Computed values

compound & system & theory & remark & result \\
\hline
InGaZnO4 (amorphous) & O atom (bonded to 1 Ga and 2 Zn; to 1 In, 1 Ga and 2 Zn without the defect; 2.90 Å from the defect) at an O vacancy (charge +2; the missing O was bonded to 1 Ga and 2 Zn; nearest metals Zn at 2.2 Å, Ga at 2.5 Å, Zn at 2.8 Å, Ga at 3.1 Å and Ga at 3.5 Å) & HSE06 on r2SCAN geometries & such values missed their lab check; a learned potential made the glass & ¹⁷O C_Q 4.32 MHz \\
amorphous InGaZnO_x (In/Ga/Zn molar ratio 3/1/1) & O atom (bonded to 2 In and 2 Zn; 3.15 Å from the defect) at interstitial H (charge -1; as H on metal; nearest metals Zn at 1.6 Å, Zn at 1.7 Å, In at 2.6 Å, In at 2.7 Å and In at 3.5 Å) & LAK on r2SCAN geometries & such values missed their lab check; a learned potential made the glass; usually not the lowest form at this charge; includes a lasting rearrangement of the glass; the sign means little, as η is near 1 & ¹⁷O C_Q 1.98 MHz \\
amorphous InGaZnO_x (In/Ga/Zn molar ratio 2/1/1) & O atom (bonded to 2 In and 1 Ga; 3.67 Å from the defect) at interstitial H (charge -1; as a hydroxyl; nearest metals Zn at 2.1 Å, Zn at 2.3 Å, Ga at 2.3 Å, In at 2.7 Å and In at 3.0 Å) & LAK on r2SCAN geometries & such values missed their lab check; a learned potential made the glass; it may ionize in a larger cell; metals trap two of the electrons, and in HSE06 such forms are almost never as stable as charge +1 & ¹⁷O C_Q -3.30 MHz \\
amorphous InGaZnO_x (In/Ga/Zn molar ratio 1/4/1) & O atom (bonded to 1 In and 2 Ga; 3.12 Å from the defect) at interstitial H (charge +1; as a hydroxyl; nearest metals Ga at 2.5 Å, Zn at 2.5 Å, In at 3.0 Å, Ga at 3.4 Å and In at 3.4 Å) & HSE06 on r2SCAN geometries & such values missed their lab check; a learned potential made the glass & ¹⁷O C_Q 5.65 MHz \\
amorphous In-Zn-O with In:Zn = 1:3 & O atom (bonded to 1 In and 3 Zn at 1.92 to 2.20 Å) (the lower in coupling of 2 such), undefected host, quenched structure no. 3 & r2SCAN with semicore states & such values missed their lab check; a learned potential made the glass & ¹⁷O C_Q 2.04 MHz \\
amorphous InGaZnO_x (In/Ga/Zn molar ratio 2/1/2) & O atom (bonded to 2 Ga and 2 Zn; 2.81 Å from the defect) at an O vacancy (charge +2; the missing O was bonded to 1 In and 2 Ga; nearest metals Ga at 2.6 Å, In at 2.7 Å, Ga at 2.8 Å, Zn at 3.3 Å and Ga at 3.3 Å) & r²SCAN & such values missed their lab check; a learned potential made the glass & ¹⁷O C_Q -2.49 MHz; EFG asymmetry parameter η 0.88 \\
amorphous InGaZnO_x (In/Ga/Zn molar ratio 1/1/2) & O atom (bonded to 2 In and 2 Zn; 3.54 Å from the defect) at interstitial H (charge +1; as a hydroxyl; nearest metals Ga at 2.4 Å, Zn at 2.5 Å, Zn at 2.6 Å, Zn at 2.8 Å and Ga at 2.9 Å) & r²SCAN & such values missed their lab check; a learned potential made the glass & ¹⁷O C_Q 4.10 MHz; EFG asymmetry parameter η 0.58 \\
amorphous In-Zn-O with In:Zn = 1:5 & O atom (bonded to 1 In and 3 Zn at 1.92 to 2.16 Å), undefected host, quenched structure no. 2 & r2SCAN with semicore states & such values missed their lab check; a learned potential made the glass & ¹⁷O C_Q 2.50 MHz \\
amorphous Ga-Zn-O with Ga:Zn = 1:2 & O atom (neighbours Ga at 1.81 Å (which has 4 O), Zn at 1.91 Å (4 O), Zn at 1.93 Å (4 O); 3.76 Å from the defect) at an O vacancy (charge 0; the missing O was bonded to 2 Ga and 1 Zn; nearest metals Ga at 1.6 Å, Ga at 1.6 Å, Zn at 2.9 Å, Zn at 3.4 Å and Zn at 3.4 Å) & LAK on r2SCAN geometries & such values missed their lab check; a learned potential made the glass; includes a lasting rearrangement of the glass & ¹⁷O C_Q 5.25 MHz; EFG asymmetry parameter η 0.16 \\
amorphous In-Ga-O with In:Ga = 1:1 & O atom (bonded to 1 In and 2 Ga at 1.81 to 2.12 Å) (the lower in coupling of 2 such), undefected host, quenched structure no. 4 & r2SCAN with semicore states & such values missed their lab check; a learned potential made the glass & ¹⁷O C_Q 4.06 MHz \\
amorphous In-Ga-Zn oxide (In:Ga:Zn = 2:2:1) & O atom (bonded to 2 In, 1 Ga and 1 Zn at 1.94 to 2.34 Å), defect-free, quenched sample 1 & r2SCAN with semicore states & such values missed their lab check; a learned potential made the glass; the sign means little, as η is near 1 & ¹⁷O C_Q 3.53 MHz \\
amorphous Ga-Zn-O with Ga:Zn = 2:1 & O atom (bonded to 3 Ga at 1.85 to 1.96 Å), undefected host, quenched structure no. 2 & HSE06 on r2SCAN geometries & such values missed their lab check; a learned potential made the glass & ¹⁷O C_Q 5.07 MHz \\
amorphous In-Ga-Zn oxide (In:Ga:Zn = 3:1:2) & O atom (bonded to 1 In and 2 Ga; 2.71 Å from the defect) at interstitial H (charge +1; as a hydroxyl; nearest metals Zn at 2.5 Å, Ga at 2.5 Å, In at 2.6 Å, In at 2.8 Å and In at 2.9 Å) & HSE06 on r2SCAN geometries & such values missed their lab check; a learned potential made the glass & ¹⁷O C_Q 5.38 MHz \\
amorphous InGaZnO_x (In/Ga/Zn molar ratio 4/2/3) & O atom (bonded to 1 In and 3 Zn at 1.94 to 2.20 Å), undefected host, quenched structure no. 1 & r²SCAN & such values missed their lab check; a learned potential made the glass & ¹⁷O C_Q -2.25 MHz; EFG asymmetry parameter η 0.66 \\
amorphous Ga-Zn-O with Ga:Zn = 5:1 & O atom (bonded to 3 Ga at 1.84 to 1.96 Å) (the higher in coupling of 2 such), undefected host, quenched structure no. 2 & r2SCAN with semicore states & such values missed their lab check; a learned potential made the glass & ¹⁷O C_Q 5.22 MHz \\
amorphous In-Ga-O with In:Ga = 1:2 & O atom (neighbours Ga at 1.89 Å (which has 5 O), Ga at 2.07 Å (5 O), In at 2.09 Å (5 O), In at 2.22 Å (6 O); 3.97 Å from the defect) at an O vacancy (charge +2; the missing O was bonded to 2 In and 1 Ga; nearest metals Ga at 2.1 Å, In at 2.4 Å, In at 2.7 Å, Ga at 3.0 Å and Ga at 3.4 Å) & LAK on r2SCAN geometries & such values missed their lab check; a learned potential made the glass & ¹⁷O C_Q 1.76 MHz; EFG asymmetry parameter η 0.44 \\
Ga2O3 (amorphous) & O atom (bonded to 3 Ga at 1.82 to 1.90 Å), undefected host, quenched structure no. 2 & r2SCAN with semicore states & such values missed their lab check; a learned potential made the glass & ¹⁷O C_Q 5.24 MHz \\